Ti2GaN in P63/mmc was studied in r2SCAN meta-GGA, where its density equals 5.782 g/cm³, its mean nearest-neighbour distance equals 2.252 Å, its unit cell dimension a equals 2.997 Å, its c-axis length equals 13.25 Å and its avg. NN distance at the Ga site (12 neighbors) equals 2.882 Å. In the lab, it shows a density of 5.75 g/cm³ (theoretical density from lattice parameters) and a = 3 Å (hexagonal).
Within r2SCAN meta-GGA, zinc-blende CdSe (+2% [110] uniaxial strain) is found to have a density of 5.469 g/cm³, a mean nearest-neighbour distance of 2.660 Å, a minimum distance from Cd to its nearest neighbors of 2.660 Å, a longest Cd–neighbour distance in the first coordination sphere of 2.666 Å and an average transverse strain of -0.735 %. Experiment gives unstrained CdSe (zincblende, F-43m) a density of 5.67 g/cm³.
Within DFT (PBEsol), As₂SSe₂ in Immm, no. 71 is found to have a density of 5.269 g/cm³, a mean nearest-neighbour distance of 2.590 Å, a unit cell dimension a of 3.645 Å, a length of lattice vector b of 5.373 Å, a c-axis length of 10.94 Å and an avg. NN distance at the As site (6 neighbors) of 2.626 Å.
Ag₂CuRu in P4mm, no. 99 was studied in DFT (PBEsol), where its density equals 10.92 g/cm³, its mean nearest-neighbour distance equals 2.638 Å, its unit cell dimension a equals 2.693 Å, its c-axis length equals 7.980 Å and its avg. NN distance at the Ru site (14 neighbors) equals 2.853 Å.
cubic KBH₄ in F4̄3m, no. 216 was studied in HSE06 hybrid DFT, where its density equals 1.208 g/cm³, its mean nearest-neighbour distance equals 1.489 Å, its unit cell dimension a equals 6.669 Å and its avg. NN distance at the K site (12 neighbors) equals 2.811 Å. Experimentally, it has a density of 1.178 g/cm³ (cubic) and a = 6.729 Å (cubic).
Within r2SCAN+rVV10, SnGeMoSiO₆ in R3, no. 146 is found to have a density of 4.903 g/cm³, a mean nearest-neighbour distance of 1.864 Å, a unit cell dimension a of 4.955 Å, a c-axis length of 19.66 Å, an average bond length from Sn to its 3 closest atoms of 2.158 Å and an average bond length from Ge to its 3 closest atoms of 1.953 Å.
Within r2SCAN meta-GGA, Ga₂C in P3̄m1, no. 164 is found to have a density of 6.519 g/cm³, a mean nearest-neighbour distance of 2.137 Å, a unit cell dimension a of 3.203 Å, a c-axis length of 4.342 Å and an avg. NN distance at the Ga site (3 neighbors) of 2.137 Å.
Within r2SCAN meta-GGA, ZrAlB₄ in Pmma, no. 51 (superlattice period 2 + 2) is found to have a density of 4.745 g/cm³, a mean nearest-neighbour distance of 1.980 Å, a unit cell dimension a of 5.383 Å, a length of lattice vector b of 3.428 Å, a c-axis length of 6.125 Å and an average bond length from Zr to its 12 closest atoms of 2.488 Å.
YAgZn₂ in Fm3̄m, no. 225 was studied in r2SCAN meta-GGA, where its density equals 7.436 g/cm³, its mean nearest-neighbour distance equals 2.874 Å, its unit cell dimension a equals 6.639 Å and its avg. NN distance at the Y site (8 neighbors) equals 2.875 Å.
KFePb₂O₆ in R3, no. 146 was studied in r2SCAN meta-GGA (remark: not the ground state), where its density equals 6.829 g/cm³, its mean nearest-neighbour distance equals 2.009 Å, its unit cell dimension a equals 5.498 Å, its c-axis length equals 16.87 Å and its avg. NN distance at the K site (3 neighbors) equals 2.510 Å.
Within r2SCAN meta-GGA, ZrNb in Pm3̄m, no. 221 is found to have a density of 7.562 g/cm³, a mean nearest-neighbour distance of 2.972 Å, a unit cell dimension a of 3.432 Å and an avg. NN distance at the Zr site (8 neighbors) of 2.972 Å.
H₂InI₃Br₂ in P1, no. 1 was studied in r2SCAN+D3(BJ), where its density equals 3.993 g/cm³, its mean nearest-neighbour distance equals 2.018 Å, its unit cell dimension a equals 5.695 Å, its length of lattice vector b equals 7.237 Å, its c-axis length equals 7.623 Å and its average distance from I to the nearest atom equals 2.146 Å.
Within DFT (PBEsol), Ti₂AgZn in I4/mmm, no. 139 is found to have a density of 7.165 g/cm³, a mean nearest-neighbour distance of 2.760 Å, a unit cell dimension a of 3.903 Å, a c-axis length of 8.182 Å and an avg. NN distance at the Ag site (12 neighbors) of 2.805 Å.
Within r2SCAN meta-GGA, Pt₅Mg in P4/mmm, no. 123 is found to have a density of 18.06 g/cm³, a mean nearest-neighbour distance of 2.769 Å, a unit cell dimension a of 2.784 Å, a c-axis length of 11.86 Å and an avg. NN distance at the Mg site (12 neighbors) of 2.765 Å.
ScTe in P6̄m2, no. 187 was studied in r2SCAN meta-GGA, where its density equals 5.622 g/cm³, its mean nearest-neighbour distance equals 2.964 Å, its unit cell dimension a equals 3.924 Å, its c-axis length equals 3.822 Å and its avg. NN distance at the Te site (6 neighbors) equals 2.964 Å. Measurements on ScTe (hexagonal, P63/mmc) find a density of 5.65 g/cm³ (298 K).
Pb₄SnS₃TeSe in Imm2, no. 44 was studied in r2SCAN meta-GGA (remark: doubtful: the cells may differ in a second way, such as a distortion that only some of them made, so their differences needn't come from the stated change), where its density equals 7.244 g/cm³, its mean nearest-neighbour distance equals 2.937 Å, its c-axis length equals 21.74 Å, its average bond length from Se to its 6 closest atoms equals 3.079 Å and its average bond length from Te to its 6 closest atoms equals 3.159 Å.
Within r2SCAN meta-GGA, Ga2AlSb3 in I-4m2 is found to have a density of 5.058 g/cm³, a mean nearest-neighbour distance of 2.662 Å, a unit cell dimension a of 4.352 Å, a c-axis length of 18.43 Å and an avg. NN distance at the Sb site (4 neighbors) of 2.664 Å.
Within r2SCAN meta-GGA, ZnCd₄S₂Te₃ in R3m, no. 160 is found to have a density of 5.369 g/cm³, a mean nearest-neighbour distance of 2.598 Å, a unit cell dimension a of 4.377 Å, a c-axis length of 53.79 Å and an avg. NN distance at the Zn site (4 neighbors) of 2.586 Å.
Within r2SCAN meta-GGA, MgLaNS in P4/mmm, no. 123 is found to have a density of 4.541 g/cm³, a mean nearest-neighbour distance of 2.565 Å, a unit cell dimension a of 3.628 Å, a c-axis length of 5.814 Å and an avg. NN distance at the La site (6 neighbors) of 2.679 Å.
CsRbZn2Bi2 in P-3m1 was studied in r2SCAN meta-GGA, where its density equals 5.620 g/cm³, its mean nearest-neighbour distance equals 3.148 Å, its unit cell dimension a equals 4.714 Å, its c-axis length equals 11.78 Å and its avg. NN distance at the Bi site (3 neighbors) equals 2.722 Å.
CaLaRhCo in Amm2, no. 38 was studied in DFT (PBEsol), where its density equals 6.249 g/cm³, its mean nearest-neighbour distance equals 2.598 Å, its unit cell dimension a equals 4.241 Å, its length of lattice vector b equals 4.263 Å, its c-axis length equals 10.02 Å and its avg. NN distance at the Co site (2 neighbors) equals 2.323 Å.
Within r2SCAN meta-GGA, In₂Al₃P₅ in R3m, no. 160 is found to have a density of 3.432 g/cm³, a mean nearest-neighbour distance of 2.400 Å, a unit cell dimension a of 3.991 Å, a c-axis length of 48.99 Å and an avg. NN distance at the P site (4 neighbors) of 2.448 Å.
Within r2SCAN meta-GGA, NbRuAl in P6̄m2, no. 187 is found to have a density of 7.873 g/cm³, a mean nearest-neighbour distance of 2.619 Å, a unit cell dimension a of 4.312 Å, a c-axis length of 2.895 Å and an avg. NN distance at the Al site (3 neighbors) of 2.489 Å.
FeGa2 in Pmmm was studied in DFT (PBEsol), where its density equals 7.316 g/cm³, its mean nearest-neighbour distance equals 2.439 Å, its unit cell dimension a equals 2.599 Å, its length of lattice vector b equals 4.122 Å, its c-axis length equals 4.139 Å and its avg. NN distance at the Ga site (15 neighbors) equals 3.079 Å.